Calculated properties

* Ru (P6₃/mmc, No. 194), free-standing (10-10) nanofilm (thickness 2.35 nm), 20 atomic layers thick, outermost Ru layer on each side 0.78 Å from the subsurface layer before relaxation: RPBE on rescaled r²SCAN geometries (remark: this method missed its lab check on elements' work functions) work function 4.59 eV
* N/NbSi₂(10-12) adlayer system with atomic N on the Si termination, cell cross-section 1.53 nm^2: rev-vdW-DF2 (remark: the surface itself rearranges; lies above a mixture of thinner and denser layers in rev-vdW-DF2) work function (7.8 per nm²) 4.89 eV, mean Bader charge per adsorbate (7.8 per nm²) -1.90 e, work function (9.8 per nm²) 4.85 eV, mean Bader charge per adsorbate (9.8 per nm²) -1.90 e
* θ-CuAl₂(001) slab with Al termination and a NH₃ adsorbate layer, cell cross-section 1.46 nm^2: rev-vdW-DF2 work function (0.7 per nm²) 3.50 eV, mean Bader charge per adsorbate (0.7 per nm²) -0.08 e, work function (2.7 per nm²) 2.48 eV, mean Bader charge per adsorbate (2.7 per nm²) -0.14 e, work function (4.1 per nm²) 2.33 eV, mean Bader charge per adsorbate (4.1 per nm²) -0.19 e
* NTa (P-6m2, No. 187), isolated [2-1-10] nanowire with a diameter of 0.61 nm, made, 8 atoms/cell, cell formula Ta₄N₄: RPBE on rescaled r²SCAN geometries (remark: this method missed its lab check on elements' work functions) work function 4.16 eV
* one W atom on free-standing graphene with a single C vacancy, at 6% biaxial tension, where it lands, in a periodic sheet of 71 atoms: r²SCAN+rVV10 work function (on the atom's side) 4.26 eV
* pseudomorphic Pd on bare θ-TaN(0001), ending in Ta, 2 monolayers: r²SCAN+rVV10 (remark: the slab's magnetism may be an artefact) work function 5.39 eV, shortest distance from the first layer to substrate Ta 2.70 Å, Bader charge per atom of the first layer -0.41 e, magnitude of the top layer's Hirshfeld spin moment per atom 0.00 μB, top layer's d-band centre relative to the Fermi level -1.42 eV
* single Au atom on free-standing graphene with a six-atom vacancy (one ring removed) whose 6 edge atoms are each terminated by one H, landing site, 72 atoms in the sheet supercell: r²SCAN+rVV10 work function (on the atom's side) 4.54 eV
* one strontium atom on free-standing monolayer 1H-TaS₂ with one tantalum vacancy, landing site, 47 atoms in the sheet supercell: rev-vdW-DF2 work function (on the atom's side) 4.41 eV
* pseudomorphic Ti film on Re(0001), film thickness 1 ML: r²SCAN+rVV10 work function 4.40 eV, shortest distance from the first layer to substrate Re 2.63 Å, Bader charge per atom of the first layer 0.47 e, magnitude of the top layer's Hirshfeld spin moment per atom 0.78 μB, top layer's d-band centre relative to the Fermi level 1.32 eV
* PtAl (P213), free-standing 0.49 nm thick (100) film, 4 atomic layers, both faces Al/Pt-terminated and cut 0.92 Å above the next Al/Pt layer: RPBE on rescaled r²SCAN geometries (remark: this method missed its lab check on elements' work functions) work function 4.60 eV
* Mo (Im-3m), free-standing 1.27 nm diameter [110] nanowire, 36 atoms per repeat: RPBE on rescaled r²SCAN geometries (remark: this method missed its lab check on elements' work functions) work function 3.73 eV
* NiSi₂ (Fm-3m, No. 225), free-standing (111) nanofilm (thickness 1.24 nm), 12-atomic-layer slab, Si-terminated on both sides, unrelaxed spacing of 0.78 Å to the subsurface Ni layer, ordered F adlayer of 8 atoms/nm² on the top surface: RPBE on rescaled r²SCAN geometries (remark: this method missed its lab check on elements' work functions) work function (mean of the top and bottom faces) 5.42 eV
* an adlayer of EtCp on Al/Ir-terminated IrAl(110), 1.79 nm² cell: rev-vdW-DF2 work function (2.2 per nm²) 3.82 eV, mean Bader charge per adsorbate (2.2 per nm²) -0.45 e, work function (2.8 per nm²) 3.92 eV, mean Bader charge per adsorbate (2.8 per nm²) -0.69 e, work function (3.9 per nm²) 3.52 eV, mean Bader charge per adsorbate (3.9 per nm²) -0.48 e
* CH₃CH(CH₃)O adlayer/TiSi(210) (Si-terminated, b < c < a), cell cross-section 0.97 nm^2: rev-vdW-DF2 work function (4.1 per nm²) 3.62 eV, mean Bader charge per adsorbate (4.1 per nm²) -0.52 e, work function (5.1 per nm²) 3.45 eV, mean Bader charge per adsorbate (5.1 per nm²) -0.61 e
* initially bare Cu(110), after adsorbing 5.6 Br per nm², 0.72 nm² cell: RPBE//r²SCAN+rVV10 (remark: r2SCAN+rVV10 missed its lab check on level shifts) work function 5.40 eV, change in work function from the unmodified surface 1.10 eV
* pseudomorphic W on Au(110), 1 monolayer: r²SCAN+rVV10 work function 4.73 eV, shortest distance from the first layer to substrate Au 2.69 Å, Bader charge per atom of the first layer 0.73 e, magnitude of the top layer's Hirshfeld spin moment per atom 0.80 μB, top layer's d-band centre relative to the Fermi level -0.35 eV
* Br-adsorbed Pt(111) (θ = 1.2 Br/nm², initially adsorbate-free surface), 0.80 nm^2 surface supercell: rev-vdW-DF2//r²SCAN+rVV10 (remark: r2SCAN+rVV10 missed its lab check on level shifts; r2SCAN+rVV10's magnetism here may be an artefact) work function 5.53 eV, change in work function from the unmodified surface -0.40 eV
* Al₃Ti (I4/mmm, No. 139), isolated [100] nanowire with a diameter of 0.79 nm, made, D022 structure, 12 atoms per repeat, as Al9Ti3: RPBE on rescaled r²SCAN geometries (remark: this method missed its lab check on elements' work functions) work function 3.74 eV
* adlayer of NiCp on Ni/Si-terminated NiSi(111), cell cross-section 1.16 nm^2: rev-vdW-DF2 work function (0.9 per nm²) 4.37 eV, mean Bader charge per adsorbate (0.9 per nm²) -0.25 e, work function (1.7 per nm²) 4.14 eV, mean Bader charge per adsorbate (1.7 per nm²) -0.30 e, work function (2.6 per nm²) 4.07 eV, mean Bader charge per adsorbate (2.6 per nm²) -0.33 e
* Al₃Sc (Pm-3m, No. 221), isolated [100] nanowire with a diameter of 0.46 nm, made, 4 atoms/cell, cell formula Al₃Sc: DFT (r2SCAN) (remark: this method missed its lab check on elements' work functions; magnetic here, unlike the bulk, perhaps spuriously) work function 3.67 eV
* AlTi (P4/mmm, No. 123), free-standing (110) nanofilm (thickness 0.7 nm), hkl in the 4-atom cell basis, number of atomic layers = 5, both surfaces terminated by Al: RPBE on rescaled r²SCAN geometries (remark: this method missed its lab check on elements' work functions) work function 3.97 eV
* AlNi (Pm-3m, No. 221), free-standing (110) nanofilm (thickness 1.82 nm), slab of 9 atomic layers, ordered F adlayer (8.6 atoms/nm²) on the top surface: PBEsol on rescaled r²SCAN geometries (remark: this method missed its lab check on elements' work functions) work function (mean of the top and bottom faces) 5.02 eV
* SiH-covered W(110), cell cross-section 1.14 nm^2: rev-vdW-DF2 work function (0.9 per nm²) 4.99 eV, mean Bader charge per adsorbate (0.9 per nm²) -0.29 e, work function (2.6 per nm²) 4.92 eV, mean Bader charge per adsorbate (2.6 per nm²) -0.25 e, work function (5.3 per nm²) 4.81 eV, mean Bader charge per adsorbate (5.3 per nm²) -0.22 e
* cyclopentadienyl (Cp) adlayer on Rh(111), cell cross-section 1.57 nm^2: rev-vdW-DF2 (remark: a forced packing, past saturation) work function (3.8 per nm²) 3.91 eV, mean Bader charge per adsorbate (3.8 per nm²) -0.26 e